First-principles data

SnV$_{2}$O$_{6}$(10$\bar{1}$1) surface (P$\bar{3}$1m, no. 162)
functional: r2SCAN meta-GGA
E$_{vac}$ − E$_{F}$: 5.3 eV

WFeB (Pnma), (013) surface
functional: r2SCAN meta-GGA
E$_{vac}$ − E$_{F}$: 4.7 eV

Hf3AlO (Cmcm), (130) surface
functional: r2SCAN meta-GGA
E$_{vac}$ − E$_{F}$: 4.0 eV

HfCuSiAs(1 1 3) surface (P4/nmm, no. 129)
functional: DFT (PBEsol)
E$_{vac}$ − E$_{F}$: 4.5 eV

LaPdSi$_{2}$(0 0 1) surface (Cmcm, no. 63)
functional: r2SCAN meta-GGA
E$_{vac}$ − E$_{F}$: 3.7 eV

Ti$_{4}$SiC$_{2}$(0 2 3) surface (Cmcm, no. 63)
functional: r2SCAN meta-GGA
E$_{vac}$ − E$_{F}$: 3.7 eV

Gd2Ru3Al (P63/mmc), (10-12) surface
functional: r2SCAN meta-GGA
E$_{vac}$ − E$_{F}$: 3.1 eV

Zr$_{3}$Ag$_{4}$(1 0 7) surface (I4/mmm, no. 139)
functional: r2SCAN meta-GGA
E$_{vac}$ − E$_{F}$: 4.0 eV

Ti$_{6}$N$_{5}$(1 0 $\bar{1}$) surface (C2/m, no. 12)
functional: r2SCAN meta-GGA
E$_{vac}$ − E$_{F}$: 3.0 eV

B₂C₂Er(112) surface (P4/mbm, #127)
functional: r2SCAN meta-GGA
E$_{vac}$ − E$_{F}$: 2.7 eV

CrB-type YSi(0 1 0) surface (Cmcm, no. 63)
functional: r2SCAN meta-GGA
E$_{vac}$ − E$_{F}$: 2.3 eV

NbW$_{4}$(0 1 0) surface (C2/m, no. 12)
functional: r2SCAN meta-GGA
E$_{vac}$ − E$_{F}$: 4.7 eV

Fe$_{5}$GeB$_{2}$(0 0 1) surface (I4/mcm, no. 140)
functional: r2SCAN+rVV10
E$_{vac}$ − E$_{F}$: 4.9 eV

Al₂Ge₂Nd(10-13) surface (P-3m1, #164)
functional: r2SCAN+rVV10
E$_{vac}$ − E$_{F}$: 4.2 eV

Sc$_{5}$As$_{2}$(1 1 1) surface (C2/c, no. 15)
functional: r2SCAN meta-GGA
E$_{vac}$ − E$_{F}$: 3.1 eV

Ni$_{5}$Ru$_{2}$(3 1 $\bar{2}$) surface (C2/c, no. 15)
functional: r2SCAN meta-GGA
E$_{vac}$ − E$_{F}$: 4.8 eV

Y2Cu2Se (R-3m), (01-12) surface
functional: r2SCAN+D4
E$_{vac}$ − E$_{F}$: 3.4 eV

Sr$_{2}$Pt$_{4}$ZnSi$_{3}$(1 1 2) surface (P$\bar{4}$m2, no. 115)
functional: r2SCAN meta-GGA
E$_{vac}$ − E$_{F}$: 3.5 eV

Pd$_{5}$InSe(0 0 1) surface (P4/mmm, no. 123)
functional: r2SCAN+rVV10
E$_{vac}$ − E$_{F}$: 5.4 eV

Ti5CN4 (R-3m), (10-17) surface
functional: r2SCAN meta-GGA
E$_{vac}$ − E$_{F}$: 2.9 eV

Hf$_{2}$Zn(1 1 6) surface (I4/mmm, no. 139)
functional: r2SCAN meta-GGA
E$_{vac}$ − E$_{F}$: 3.6 eV

KPtIn6 (P4/mmm), (111) surface
functional: r2SCAN meta-GGA
E$_{vac}$ − E$_{F}$: 3.4 eV

Cu$_{10}$In$_{7}$(0 1 0) surface (C2/m, no. 12)
functional: r2SCAN meta-GGA
E$_{vac}$ − E$_{F}$: 4.4 eV

FeCo3Al2 (P-3m1), (10-10) surface
functional: r2SCAN+rVV10
E$_{vac}$ − E$_{F}$: 4.5 eV